We ran DFT-r2SCAN on rhombohedral Pb₃GaMn₄ in R3 and found that its density of states within about 0.2 eV of the Fermi level is 0.539 states/eV per atom, its spin polarisation near the Fermi level is -26.63 % and its largest spin moment on one atom is 4.021 μB.
We ran DFT-PBEsol on tetragonal Ga₂IrTi₅ in I4/mmm (remark: without LO-TO splitting) and found that its highest zone-center phonon frequency is 288 cm-1.